Simulation summary

- monoclinic Hg2Pd3 (space group C2/m, no. 12): HSE06 hybrid DFT density of states within about 0.2 eV of the Fermi energy 0.324 states/eV per atom
- hexagonal Zr3C2S (space group P63/mmc, no. 194): GGA-PBEsol density of states within about 0.4 eV of the Fermi energy 0.212 states/eV per atom, Voigt–Reuss–Hill shear modulus 133.9 GPa, polycrystalline Young's modulus (Hill) 326.6 GPa, C11 357.7 GPa, C12 99.02 GPa, C13 121.0 GPa
- monoclinic TaMo2CN2 (space group Cm, no. 8): GGA-PBEsol formation enthalpy -0.69 eV/atom
- Y3ScS6 (space group Cm): HSE06+D3(BJ) reciprocal of the direction-averaged inverse hole effective mass 0.757 m_0, Voigt–Reuss–Hill shear modulus 23.31 GPa, polycrystalline Young's modulus (Hill) 59.67 GPa, maximum zone-centre vibrational frequency of the computational cell 343.0 cm⁻¹, mixing energy relative to Sc2S3 and Y2S3 in the P-3m1 structure 13.55 meV per atom, Hill-averaged Poisson ratio 0.280
- tetragonal Sc3AgGa2 (space group P4/mmm, no. 123): r²SCAN+D3(BJ) formation enthalpy -0.56 eV/atom
- orthorhombic In2O3 (indium oxide) (space group Pbcn, no. 60), -0.75% uniaxial deformation along [010]: GW (G0W0 from PBE) computed smallest direct gap 1.915 eV; vs measured: unstrained In2O3 (cubic, Ia-3): band gap = 2.8 eV (direct)
- orthorhombic Lu2Mn3NiSn4 (space group C222, no. 21): GGA-PBEsol (remark: doubtful) volumetric mass density 9.018 g/cc
- Fr2MnI2Cl4 (space group I4/mmm), +1% biaxial strain in the (001) plane: PBEsol+SOC net spin moment 0.34 μ_B/atom
- wurtzite BeS (space group P63mc), +2% biaxial strain in the (0001) plane: DD-RSH-CAM computed band gap 5.45 eV; vs measured: unstrained BeS (F-43m): band gap = 5.5 eV
- hexagonal MgIn2 (space group P-62m, no. 189): r2SCAN meta-GGA 300 K lattice-scattering resistivity in the basal plane 15.29 micro-ohm cm, c-axis resistivity due to electron-phonon scattering at 300 K 15.68 micro-ohm cm, electron-phonon coupling parameter 1.037, electron mean free path λ (300 K) 5.980 nm
- HfZrO4 (space group Cmmm), at 6 GPa: GGA-PBEsol computed smallest direct gap 3.709 eV
- NiAs-type aluminum phosphide (space group P63/mmc, no. 194), external pressure of 8 GPa: DFT-LDA volume 14.7 Å3/atom
- orthorhombic Hf4Nb4InSn (space group Cmmm, no. 65): HSE06 hybrid DFT computed band gap 0.00 eV
- hexagonal CaCuP (space group P63/mmc, no. 194): GGA-PBEsol density of states within about 0.2 eV of the Fermi energy 0.166 states/eV per atom
- monoclinic Ba2SrPbSe4 (space group P2/m, no. 10), +0.75% biaxial strain parallel to (001): r2SCAN meta-GGA volume 33.6 Å3/atom
- cubic Ba4Zr3PbO12 (space group Im-3m, no. 229), +0.8% uniaxial deformation along [111]: HSE06 hybrid DFT lowest zone-center optical phonon frequency (negative if imaginary) 51.14 cm⁻¹